Calculated properties

Compound	System	Theory	Remark	Energy of dissociation at 0 K [eV]
gas-phase dissociation SnMeBr2⁻ → SnBr2 + CH3⁻	-	ωB97M-V//ωB97X-D3(BJ)	not checked against measurements	4.16
the gas-phase dissociation SnCl2Br⁺ → SnClBr⁺ + Cl	-	ωB97M-V//ωB97X-D3(BJ)	not checked against measurements	3.08
gas-phase dissociation BF3(NHMe2)⁺ (in loosely held pieces) → BF3⁺ + HNMe2	-	ωB97M-V//ωB97X-D3(BJ)	not checked against measurements; unsure, as CCSD(T) disagrees	7.24
the gas-phase dissociation SiH2Et2⁺ → SiHEt2⁺ + H	-	ωB97M-V//ωB97X-D3(BJ)	not checked against measurements	1.08
gas-phase reaction SrBr2⁻ → SrBr⁻ + Br	-	ωB97M-V//ωB97X-D3(BJ)	not checked against measurements	4.15
the gas-phase dissociation SiF3(SH)⁺ → SiF3⁺ + SH	-	ωB97M-V//ωB97X-D3(BJ)	not checked against measurements	2.56
gas-phase reaction HfCl4⁻ → HfCl3⁻ + Cl	-	ωB97M-V//ωB97X-D3(BJ)	not checked against measurements	5.06
gas-phase dissociation SeMe(SH)⁺ → Se(SH)⁺ + CH3	-	ωB97M-V//ωB97X-D3(BJ)	not checked against measurements; a ground state's spin is unsure	3.21
the gas-phase dissociation Al(EtCp)Me2⁺ → AlMe2 + EtCp⁺	-	ωB97M-V//ωB97X-D3(BJ)	not checked against measurements; a ground state's spin is unsure	3.82
gas-phase dissociation SiCpMe3⁺ → SiMe3⁺ + Cp	-	ωB97M-V//ωB97X-D3(BJ)	not checked against measurements	1.61
gas-phase dissociation NiCp(allyl)⁻ → NiCp + allyl⁻	-	ωB97M-V//ωB97X-D3(BJ)	not checked against measurements	2.81
AsH(OH)⁺ formation from gaseous AsH2(OH)⁺ by neutral loss of H	-	ωB97M-V//ωB97X-D3(BJ)	not checked against measurements	1.74
the gas-phase dissociation CrOF4⁻ → CrF4⁻ + O	-	ωB97M-V//ωB97X-D3(BJ)	not checked against measurements; far from the other functionals	3.35
gas-phase dissociation AuMe(PMe3)⁺ → Au(PMe3) + CH3⁺	-	ωB97M-V//ωB97X-D3(BJ)	not checked against measurements	5.30
F⁻ formation from gas-phase C2F5Br⁻ by neutral loss of CF2BrCF2	parent molecule: bromopentafluoroethane	ωB97M-V//ωB97X-D3(BJ)	not checked against measurements	2.96
gas-phase dissociation C6F12O⁺ → i-C3F7⁺ + CF3CF2CO	parent molecule: perfluoro(2-methyl-3-pentanone)	ωB97M-V//ωB97X-D3(BJ)	not checked against measurements	2.13
gas-phase dissociation Hf(SH)3⁻ (rearranged) → Hf(SH)2⁻ + SH	-	ωB97M-V//ωB97X-D3(BJ)	not checked against measurements	6.20
the gas-phase dissociation SnCl2(OH)⁻ → SnCl(OH) + Cl⁻	-	ωB97M-V//ωB97X-D3(BJ)	not checked against measurements	2.01
gas-phase dissociation PH2(NEtMe)⁺ → PH2⁺ + NEtMe	-	ωB97M-V//ωB97X-D3(BJ)	not checked against measurements	4.73
the gas-phase dissociation ZrF3(NMe2)⁻ → ZrF2(NMe2)⁻ + F	-	ωB97M-V//ωB97X-D3(BJ)	not checked against measurements	6.33
gas-phase dissociation MeN=CH2⁺ → CH2NCH2⁺ + H	parent molecule: N-methylmethanimine	ωB97M-V//ωB97X-D3(BJ)	not checked against measurements	1.53
the gas-phase dissociation HfCpCl3⁺ → HfCpCl2⁺ + Cl	-	ωB97M-V//ωB97X-D3(BJ)	not checked against measurements	2.46
gas-phase dissociation ZnMe(tBu)⁻ → ZnMe + tBu⁻	-	ωB97M-V//ωB97X-D3(BJ)	not checked against measurements; more diffuse functions might bind the anion more; the ion is at best metastable	2.28
gas-phase reaction Mo(C2H4)(CO)3⁻ → Mo(C2H4)(CO)2⁻ + CO	-	ωB97M-V//ωB97X-D3(BJ)	not checked against measurements	2.23
dissociation of gaseous Ir(SiH3)(CO)⁻ into Ir(CO) and SiH3⁻	-	ωB97M-V//ωB97X-D3(BJ)	not checked against measurements; includes a large, rough spin-orbit shift	3.46
gas-phase dissociation SeHPh⁺ → SePh⁺ + H	-	ωB97M-V//ωB97X-D3(BJ)	not checked against measurements	3.15
gas-phase dissociation Hdmae⁺ → (CH3)2NCHCH2OH + H⁺	parent molecule: 2-dimethylaminoethanol	ωB97M-V//ωB97X-D3(BJ)	not checked against measurements	9.71
gas-phase dissociation PPhCl2⁺ → PCl2 + Ph⁺	-	ωB97M-V//ωB97X-D3(BJ)	not checked against measurements	2.87
dissociation of TaF2(OH)⁺ into TaF2⁺ and OH in the gas phase	-	ωB97M-V//ωB97X-D3(BJ)	not checked against measurements	6.11
gas-phase dissociation Ta(NMe2)⁻ → Ta + NMe2⁻	-	ωB97M-V//ωB97X-D3(BJ)	not checked against measurements; an atom's spin-orbit lowering may be too small	3.10
gas-phase dissociation RhMeF2⁺ → RhMeF⁺ + F	-	ωB97M-V//ωB97X-D3(BJ)	not checked against measurements	2.88
gas-phase dissociation InMeCl⁺ → InMe + Cl⁺	-	ωB97M-V//ωB97X-D3(BJ)	not checked against measurements	8.84